First-principles data

Task: estimate the r2SCAN+rVV10//rev-vdW-DF2 result for TaO₂ (tantalum dioxide) (I4₁/a, No. 88) (remark: not checked against measurements).
Answer: harmonic formation enthalpy at 298 K relative to solid Ta and gaseous O₂ at 1 bar -2.880 eV/atom

Q: What does r2SCAN+rVV10//rev-vdW-DF2 give for L12 TiZn3 (Pm-3m) (remark: not checked against measurements)?
A: The heat of formation at 298 K from harmonic phonons is -0.228 eV/atom.

Task: estimate the optB88-vdW//rev-vdW-DF2 result for WOI3 (Pnnm) (remark: not checked against measurements; open d shells are described poorly without a U).
Answer: ΔfH at 298 K (harmonic) from W(s), O₂(g) at 1 bar and I2(g) at 1 bar -1.018 eV/atom

Task: estimate the rev-vdW-DF2 result for Sc₃P (Pnma, No. 62) (remark: not checked against measurements).
Answer: ΔfH at T = 298 K, harmonic, referenced to Sc(s) + black P -0.848 eV/atom

Task: estimate the optB88-vdW//rev-vdW-DF2 result for RhP₃ (rhodium triphosphide) (Im3̄, No. 204) (remark: not checked against measurements).
Answer: ΔfH at T = 298 K, harmonic, referenced to Rh(s) + black P -0.573 eV/atom

Task: estimate the RPBE//rev-vdW-DF2 result for θ-CuAl2 (I4/mcm).
Answer: heat of formation at 298 K from harmonic phonons -0.155 eV/atom

Q: What does rev-vdW-DF2 give for Ta5N6 (P63/mcm) (remark: not checked against measurements)?
A: The harmonic formation enthalpy at 298 K relative to solid Ta and gaseous N₂ at 1 bar is -1.273 eV/atom.

Q: What does rev-vdW-DF2 give for ScCl (scandium monochloride) (R3̄m, No. 166) (remark: not checked against measurements; open d shells are described poorly without a U)?
A: The harmonic formation enthalpy at 298 K relative to solid Sc and gaseous Cl₂ at 1 bar is -1.565 eV/atom.

Q: What does optB88-vdW//rev-vdW-DF2 give for arsenopyrite-type RhP2 (P21/c) (remark: not checked against measurements)?
A: The ΔfH at T = 298 K, harmonic, referenced to Rh(s) + black P is -0.649 eV/atom.

Q: What does RPBE//rev-vdW-DF2 give for fcc rhodium monohydride (remark: not checked against measurements)?
A: The harmonic formation enthalpy at 298 K relative to solid Rh and gaseous H₂ at 1 bar is 0.085 eV/atom.

Task: estimate the rev-vdW-DF2 result for eta2-CuAl.
Answer: heat of formation at 298 K from harmonic phonons -0.220 eV/atom

Q: What does rev-vdW-DF2 give for Pt₂B (P6₃/mmc, No. 194) (remark: not checked against measurements)?
A: The heat of formation at 298 K from harmonic phonons is -0.180 eV/atom.

Task: estimate the optB88-vdW//rev-vdW-DF2 result for Ti₇P₄ (C2/m, No. 12) (remark: not checked against measurements).
Answer: ΔfH at T = 298 K, harmonic, referenced to Ti(s) + black P -1.141 eV/atom

Task: estimate the r2SCAN+rVV10//rev-vdW-DF2 result for Zr₄Al₃ (P6/mmm, No. 191).
Answer: heat of formation at 298 K from harmonic phonons -0.525 eV/atom

Q: What does rev-vdW-DF2 give for β-silicon triboride (remark: not checked against measurements)?
A: The heat of formation at 298 K from harmonic phonons is -0.041 eV/atom.

Q: What does RPBE//rev-vdW-DF2 give for TaI₄ (tantalum tetraiodide) (P1̄, No. 2) (remark: not checked against measurements)?
A: The harmonic formation enthalpy at 298 K relative to solid Ta and gaseous I2 at 1 bar is -0.431 eV/atom.

Task: estimate the rev-vdW-DF2 result for Sc₃P₂ (Pnma, No. 62) (remark: not checked against measurements).
Answer: ΔfH at T = 298 K, harmonic, referenced to Sc(s) + black P -1.350 eV/atom

Task: estimate the r2SCAN+rVV10//rev-vdW-DF2 result for rutile-type vanadium(II) fluoride (remark: not checked against measurements; has imaginary modes; open d shells are described poorly without a U).
Answer: harmonic formation enthalpy at 298 K relative to solid V and gaseous F₂ at 1 bar -3.063 eV/atom

Task: estimate the optB88-vdW//rev-vdW-DF2 result for NbBr₄ (niobium tetrabromide) (C2/m, No. 12) (remark: not checked against measurements).
Answer: harmonic formation enthalpy at 298 K relative to solid Nb and gaseous Br₂ at 1 bar -1.228 eV/atom

Task: estimate the RPBE//rev-vdW-DF2 result for hexagonal molybdenum phosphide (remark: not checked against measurements).
Answer: ΔfH at T = 298 K, harmonic, referenced to Mo(s) + black P -0.655 eV/atom

Task: estimate the optB88-vdW//rev-vdW-DF2 result for γ-zirconium monohydride (P4₂/mmc, No. 131) (remark: not checked against measurements).
Answer: harmonic formation enthalpy at 298 K relative to solid Zr and gaseous H₂ at 1 bar -0.424 eV/atom

Task: estimate the rev-vdW-DF2 result for L10 PdZn (P4/mmm, No. 123) (remark: not checked against measurements; counts from a falsely ferromagnetic state of an element).
Answer: heat of formation at 298 K from harmonic phonons -0.565 eV/atom

Q: What does rev-vdW-DF2 give for zinc-blende cobalt mononitride (remark: not checked against measurements; has imaginary modes)?
A: The harmonic formation enthalpy at 298 K relative to solid Co and gaseous N₂ at 1 bar is -0.004 eV/atom.

Q: What does optB88-vdW//rev-vdW-DF2 give for MoBr₃ (molybdenum tribromide) (P6₃/mcm, No. 193) (remark: not checked against measurements; has imaginary modes; open d shells are described poorly without a U)?
A: The harmonic formation enthalpy at 298 K relative to solid Mo and gaseous Br₂ at 1 bar is -0.847 eV/atom.

Q: What does r2SCAN+rVV10//rev-vdW-DF2 give for RuAl₆ (Cmcm, No. 63) (remark: has imaginary modes)?
A: The heat of formation at 298 K from harmonic phonons is -0.337 eV/atom.

Task: estimate the rev-vdW-DF2 result for orthorhombic palladium monosilicide (remark: counts from a falsely ferromagnetic state of an element).
Answer: heat of formation at 298 K from harmonic phonons -0.521 eV/atom

Task: estimate the rev-vdW-DF2 result for WCl₄ (tungsten tetrachloride) (C2/m, No. 12) (remark: not checked against measurements; has imaginary modes).
Answer: harmonic formation enthalpy at 298 K relative to solid W and gaseous Cl₂ at 1 bar -1.004 eV/atom

Q: What does optB88-vdW//rev-vdW-DF2 give for Nb₆Zn₇ (R3̄m, No. 166) (remark: not checked against measurements)?
A: The heat of formation at 298 K from harmonic phonons is -0.125 eV/atom.

Q: What does rev-vdW-DF2 give for beta-platinum dioxide (Pnnm, No. 58) (remark: not checked against measurements)?
A: The harmonic formation enthalpy at 298 K relative to solid Pt and gaseous O₂ at 1 bar is -0.597 eV/atom.

Task: estimate the r2SCAN+rVV10//rev-vdW-DF2 result for Pt₃Al (P4/mbm, No. 127).
Answer: heat of formation at 298 K from harmonic phonons -0.725 eV/atom

Task: estimate the optB88-vdW//rev-vdW-DF2 result for Zr₃O (R3̄c, No. 167) (remark: not checked against measurements).
Answer: harmonic formation enthalpy at 298 K relative to solid Zr and gaseous O₂ at 1 bar -1.511 eV/atom

Q: What does optB88-vdW//rev-vdW-DF2 give for RhO2 (P42/mnm) (remark: not checked against measurements; open d shells are described poorly without a U)?
A: The harmonic formation enthalpy at 298 K relative to solid Rh and gaseous O₂ at 1 bar is -1.000 eV/atom.